Br4 Na1 Nb1 O1 (C2, no. 5) was studied in r2SCAN+rVV10, where its EFG V_zz (Na) equals -0.23 ×10²¹ V/m², its electric field gradient asymmetry η at the sodium nucleus equals 0.60, its Na quadrupolar coupling magnitude equals 0.571 MHz, its highest Na NQR frequency equals 0.303 MHz, its EFG V_zz (Nb) equals -18.7 ×10²¹ V/m² and its electric field gradient asymmetry η at the niobium nucleus equals 0.06. the strontium platinum germanide SrPt3Ge2 (P6/mmm, no. 191) was studied in r2SCAN, where its Pt–Ge nearest-neighbor distance equals 2.56 Å and its Sr–Ge nearest-neighbor distance equals 3.33 Å. Within r2SCAN+U, Mn2 Ni3 O24 P6 W1 (P1, no. 1) is found to have an effective density of states at the valence band edge at room temperature of 1.9e+20 per cm³, an energy offset ΔE to the next same-spin valence band of 0.03 eV and an energy spacing ΔE between the α- and β-spin valence-band tops of 0.24 eV. Within r2SCAN, RuPt2Al4 (R-3m) is found to have a ρλ along the worst axis of 47.2 ×10⁻¹⁶ Ω m². Ho2Ti3Si4 (P41212) was studied in r2SCAN, where its average net Bader charge per Ho atom equals 1.44 e, its average net Bader charge per Ti atom equals 1.21 e and its average net Bader charge per Si atom equals -1.62 e. intermetallic MgAu3Zn2 (P4/mmm, no. 123) was studied in r2SCAN, where its Re(ε) at 633 nm equals -16 and its dielectric loss factor ε″ at 633 nm wavelength equals 22. Within r2SCAN, intermetallic Sr4Ag2Au5 (P2/m, no. 10) is found to have a heat of formation of -0.6 eV atom⁻¹. Within r2SCAN, intermetallic La2Pd6Ga (P-3m1, no. 164) is found to have a Re(ε) at 633 nm of 6.6 and a dielectric loss factor ε″ at 633 nm wavelength of 21.